PbSiAs2 (R3m, No. 160); PBE+D3(BJ) (remark: without LO-TO splitting); highest phonon wavenumber at q = 0 (without LO–TO splitting): 438 cm-1
Re3Mn3In2C2 (P4mm), +1% biaxial strain in the (110) plane; LDA (remark: not the ground state); electronic DOS in a window of about ±0.2 eV centered on the Fermi energy: 0.977 states/eV per atom; spin polarization near EF: 6.60 %; largest atomic spin magnetic moment: 1.891 Bohr magnetons